Computed values

[r2SCAN on r2SCAN+rVV10 geometries] (10-10)-oriented AlN whose outermost Al atoms each carry one OH and whose outermost N atoms each carry one H, C atom (in C8H25HfN4; bonded to 3 H and N; one of 8 alike) of reacted Hf(NMe2)4 (split into C6H18HfN3 (on O) and C2H7N (with H from the slab, with no bond to the surface)), at a coverage of 1.08/nm² (remark: the surface is metastable, as it has a lower form; other products may be lower): atoms-in-molecules (AIM) charge on C in the ground state = 0.41 e, Bader atomic charge q(C) in the core-hole final state, hole charge counted = -0.74 e, Bader electrons gained by the adsorbate upon core-hole creation (overestimates the charge transfer) = 0.12, range of initial-state C 1s core-level shifts among like atoms (max − min) = 0.70 eV
[r2SCAN meta-GGA] Al (aluminium) (space group #225), (111) cleavage through a layer of substitutional Ti on Al sites, Γ_Ti = 3.63 nm⁻² (1 per 4 primitive 2D cells), cell charge q = 0, cleavage between atomic planes spaced by 2.30 Å, pre-cleavage state with Ti in the host (remark: estimated from the stress that remains): dilation normal to the plane of the sheet = 0.09 Å
[r2SCAN+rVV10] (0001)-oriented β-Si3N4 with 6.0 NH2 and 6.0 NH surface species per nm², band of the scissor of NH2 bonded to Si (3 modes per cell) at the reacting site after the step N-H* + HfBr4 → N-HfBr3* + HBr, lateral cell size 1.5 nm² (remark: such values missed their lab check in r2SCAN+rVV10; the product may have lower forms): harmonic band position averaged over modes with intensities as weights = 1567 cm^-1, harmonic wavenumber ν̃ of the deuterated analogue (D instead of H) = 1171 cm^-1
[r2SCAN meta-GGA] Ag on Ni's site in amorphous Ni50Ta50, mean over sites (remark: this method missed its lab check; a learned potential made the glass; only 2 sites gave a value; sites were chosen for an easy hop of the host's atom): activation energy of the vacancy hop relative to that of Ni itself (difference in barriers minus vacancy binding) = -0.32 eV
[ωB97M-V//ωB97X-D3(BJ)] insertion reaction MoOCl3 + SiF2 → MoO(SiClF2)Cl2 in the gas phase: κ_Eckart (highest TS, 100 °C) = 1, κ_Eckart (highest TS, 200 °C) = 1, κ_Eckart (highest TS, 300 °C) = 1, κ_Eckart (highest TS, 400 °C) = 1
[HSE06 ΔSCF on r2SCAN+rVV10 geometries] bare (100)-oriented germanium surface with asymmetric dimers in a primitive (2×2) pattern, Cl atom (bonded to Mo, and to Ge of the surface; one of 4 alike) of intact adsorbed MoOCl4, at a coverage of 0.78/nm² (remark: not checked against measurements; at best metastable, as a reacted form is lower): Cl 2p3/2 XPS chemical shift referenced to the Cl atom bonded to Mo in the free MoOCl4 molecule = -1.96 eV
[r2SCAN molecular dynamics] bare (110) face of W, one impact of a neutral 50 eV Ar atom, incident at 30° from the normal, on a line that passes 0.55 Å from W at the top and 0.63 Å from W 2.1 Å below the top, slab at 0 K (remark: one trajectory, not a mean): end-of-run kinetic energy of the non-escaping atoms at t = 369 fs = 4.66 eV, ΔE_pot(t_end = 369 fs) = 8.32 eV, cumulative energy removed by heat-bath damping at the end of the run (t = 369 fs) = 7.32 eV
[r2SCAN meta-GGA] Ta (elemental tantalum) (space group #229), vacancy-mediated migration of bismuth, Ta-site substitutional–vacancy pair, vacancy also on the Ta site: net atomic charge of Bi from Bader analysis, lowest-energy state = -0.83 e, μ(Bi) in the lowest-energy state = 0 Bohr magnetons, relaxation volume in the lowest-energy state = -1.6 Å3, minimum Bi-Ta distance in the ground state = 2.95 Å
[r2SCAN+rVV10] clean InAs(111)B-(2×2) surface, reaction GaCl(g) → GaCl* (adsorption of a growth species), 1.92 nm² slab cell (remark: not checked against measurements; a bond of the slab itself opens): energy of adsorption (negative when energetically favourable) = -0.98 eV
[r2SCAN on PBEsol geometries] Ir (iridium) (space group #225), random substitution of iridium by rhodium, 25.0 defects per 100 lattice sites: approximate Ir share of the projected DOS at the Fermi level = 71 %, approximate Rh share of the projected DOS at the Fermi level = 29 %
[HSE06-D3(BJ)//r2SCAN+rVV10 with a ωB97M-V cluster correction] H-terminated Si0.5Ge0.5(100)-(2×1) with one H per dimer atom, etch step (*Ge)2(*SiH)Ge• + CH2F2(g) → (*Ge)2(*SiH)GeF + CH2F(g) (the dangling bond taking F from CH2F2), periodic slab with a lateral area of 1.22 nm² (remark: r2SCAN+rVV10 missed its lab check on barriers; one random arrangement of the alloy; semilocal DFT tends to lower or remove radicals' barriers): E_act (adsorbed reactants → TS) = 1.65 eV, barrier height relative to the separated reactants = 1.46 eV, energy barrier for the back reaction from the adsorbed product complex = 1.27 eV, overall activation barrier including desorption (largest uphill energy difference from any state to a later one) = 1.65 eV
[ωB97X-D3(BJ)] the reactant complex of the gas-phase protolysis NbBr5 + (CH3)3CNH2 → Nb((CH3)3CNH)Br4 + HBr, singlet: d(Nb–Br) for the bond broken by the reaction = 2.50 Å, niobium-bromine bond order from Mayer analysis for the bond that the reaction breaks = 1.11, d(H–N) for the bond broken by the reaction = 1.02 Å, hydrogen-nitrogen bond order from Mayer analysis for the bond that the reaction breaks = 0.95, Nb-N bond distance (bond that forms during the reaction) = 2.37 Å, Nb-N Mayer bond order (bond formed by the reaction) = 0.41
[r2SCAN+rVV10] ZnEt2 adsorbed on hydroxylated α-Al2O3(0001), with 5.1 terminal OH and 5.1 bridging OH per nm², 0.73 intact molecules per nm²: surface distortion energy = 0.33 eV, ΔE_def of the adsorbate = 0.14 eV, E_int between the deformed adsorbate and surface = -1.25 eV, E_ads,nl (nonlocal dispersion part of the adsorption energy) = -0.46 eV
[HSE06 on r2SCAN geometries] amorphous In-Ga-Zn oxide (In:Ga:Zn = 5:1:6), O atom (neighbours Zn at 1.88 Å (which has 3 O), In at 2.06 Å (4 O), In at 2.12 Å (5 O); 2.43 Å from the defect) at an O vacancy (charge +2; the missing O was bonded to 3 In and 1 Ga; nearest metals In at 2.4 Å, In at 2.5 Å, Ga at 2.6 Å, In at 2.8 Å and Zn at 3.4 Å) (remark: such values missed their lab check; a learned potential made the glass): ¹⁷O quadrupole coupling constant (C_Q) = 4.56 MHz, EFG asymmetry parameter η = 0.06
[rev-vdW-DF2] reaction SiH* → H* + Si* on Si/Ti-terminated Ti5Si3(0001) (remark: the program warned about an electronic state; the barrier may be too low, as DFT didn't follow the whole path): d(Si–H) at the transition state for the bond being cleaved = 2.11 Å, transition-state imaginary-mode wavenumber with immobile slab atoms, sign dropped = 233 cm^-1, q_Bader(ads) at the TS = -1.06 e, zero-point energy contribution to the forward activation barrier = -0.05 eV
[r2SCAN+rVV10] amorphous HfO2 slab bearing 6.7 OH per square nanometer of surface, band of the bend of OH bonded to two Hf (the 2nd highest in wavenumber of 4 such; one mode per cell) at the reacting site after the step O-H* + MoO2Cl2 → O-MoO2Cl* + HCl, lateral cell size 1.2 nm² (remark: such values missed their lab check in r2SCAN+rVV10; one small patch, and a learned potential made the glass; the product may have lower forms): harm. freq. = 802 cm^-1, harmonic wavenumber ν̃ of the deuterated analogue (D instead of H) = 604 cm^-1
[HISS] C-type yttrium(III) oxide, silicon replacing yttrium (SiY), Y site with 6 O ligands, mean bond length 2.28 Å, net spin moment 0 μB when the charge is -1 and 1 μB when it is -2, metastable geometry at charge -2 (remark: it has rearranged away from the named sites): offset ΔQ of the potential energy curve minima for charge states -1 and -2 = 2.85 amu^½ Å, maximum displacement of any atom between the q = -1 and q = -2 geometries = 0.14 Å
[r2SCAN with HSE06 band edges] wurtzite BeO (space group P63mc), Na on Be's site (remark: a further charge may be stable; this method missed its lab check): maximum stable charge state = 0.00 e, minimum stable charge q_min = -1 e
[r2SCAN meta-GGA] am-Ga2O3, O atom (of a hydroxyl; neighbours Ga at 1.88 Å (which has 4 O), Ga at 1.96 Å (6 O); H at 0.978 Å; 0.98 Å from the defect) at interstitial H (charge +1; as a hydroxyl; nearest metals Ga at 2.4 Å, Ga at 2.5 Å, Ga at 2.5 Å, Ga at 2.6 Å and Ga at 3.0 Å) (remark: such values missed their lab check; a learned potential made the glass; the sign means little, as η is near 1): ¹⁷O quadrupole coupling constant (C_Q) = 6.33 MHz, EFG asymmetry parameter η = 0.81
[r2SCAN+rVV10] ferroelectric orthorhombic (Pca2_1) Hf0.5Zr0.5O2(111) sandwiched between short-circuited Ir(111) electrodes, 6 cation planes thick, ordered alloy, fcc Ir strained to fit the film, abrupt single-domain model, polarization counted from cubic fluorite, with 1 O added for each outermost cation at its top interface, polarized toward the top interface, planes counted from the interface that the polarization points away from (remark: not checked against measurements): polar cation–anion offset (out of plane, cation plane no. 1) = 0.17 Å, polar cation–anion offset (out of plane, cation plane no. 2) = 0.22 Å, polar cation–anion offset (out of plane, cation plane no. 3) = 0.21 Å, polar cation–anion offset (out of plane, cation plane no. 4) = 0.21 Å, polar cation–anion offset (out of plane, cation plane no. 5) = 0.21 Å, polar cation–anion offset (out of plane, cation plane no. 6) = 0.11 Å
[transition-state theory on PBEsol] a single Rh adatom on Pd(100) (remark: the same calculation in r2SCAN+rVV10 missed its lab check on barriers; the prefactor is assumed, and may be tenfold off): rate per path of the adatom exchange mechanism with a surface-layer atom at 25 °C = 60 s⁻¹, rate per path of the adatom exchange mechanism with a surface-layer atom at 100 °C = 8600 s⁻¹, rate per path of the adatom exchange mechanism with a surface-layer atom at 250 °C = 2.5e+06 s⁻¹, rate per path of the adatom exchange mechanism with a surface-layer atom at 400 °C = 5.7e+07 s⁻¹
[r2SCAN meta-GGA] rhombohedral lanthanum aluminum oxide, nitrogen replacing oxygen (NO), total spin moment of 2 μB in the +1 charge state and 1 μB in the 0 charge state (remark: one charge is never the lowest (negative U); the spin is unsure; the carrier changes its orbital on the way; such barriers missed their lab check, and real ones can be far lower): classical h⁺ capture barrier (CCD curve crossing, q_initial = 0) = 0.01 eV, Marcus hole-capture barrier, q = 0 = 0.01 eV
[RPBE on r2SCAN geometries] Si(111), with one H on each top Si atom, after 7.8 exchanges per nm² of H for F, one impact of a neutral 50 eV Ar atom, incident along the normal, aimed at a point 0.1 Å from the highest Si atom, on a line that passes 0.10 Å from F 1.6 Å above the top and 0.10 Å from Si at the top, slab at 0 K, at the moment of the greatest force on the projectile (remark: not checked against measurements; one trajectory, not a mean): PE vs. resting slab + distant projectile = 23.55 eV
[r2SCAN+rVV10] perovskite cell of 8 BaTiO3 units with co-substitution of 1 Ba by Na and 1 Ti by Nb, space group R3m, single quasi-random configuration, relaxed stress-free cell (remark: not checked against measurements): O character of the VBM = 0.99, Ti contribution to the conduction band minimum = 0.69, Nb contribution to the conduction band minimum = 0.21, O contribution to the conduction band minimum = 0.09